monoclinic HfO2 [P21/c], F on O's site next to N on O's site, charge +1, spin 1/2, on the O site with 3 Hf at a mean 2.08 Å and the O site with 3 Hf at a mean 2.08 Å, about C1 symmetry, nucleus: O with 3 Hf at 2.06 to 2.16 Å, 2.75 Å from the atom with the most spin
functional: r²SCAN on HSE06 geometries
remark: this charge is never the stable one
e²qQ/h for ¹⁷O: 0.77 MHz
Voronoi spin population of the atom: 0.025 electrons

low quartz (O2Si), N-N pair (NO–NO), charge -1, spin 1/2, about C1 symmetry, nucleus: O with 2 Si at 1.60 to 1.64 Å, 5.05 Å from the atom with the most spin
functional: r²SCAN on HSE06 geometries
remark: HSE06, which gave the structure, may spread the hole too far
e²qQ/h for ¹⁷O: -5.07 MHz
Voronoi spin population of the atom: 0.007 electrons